- KLaRuH$_6$ (potassium lanthanum ruthenium hydride) (F$\bar{4}$3m, cubic): r2SCAN reaction energy for H$_2$ evolution 1.35 eV per molecule, weight fraction released as H$_2$ in the first step 1.41 %
- PrY3H6 (P-3m1): r²SCANh (remark: the crystal is unstable) reaction energy for H$_2$ evolution 2.40 eV per molecule
- K$_2$LiCrH$_6$ (potassium lithium chromium hydride) (P$\bar{3}$m1, trigonal): r2SCAN reaction energy for H$_2$ evolution 0.83 eV per molecule, weight fraction released as H$_2$ in the first step 2.11 %